{"compound": "Sn5SSe4", "space_group": "I4/mmm", "system": "(110) surface, 11.8 Å film", "method": "PBEsol", "electron affinity [eV]": 3.74}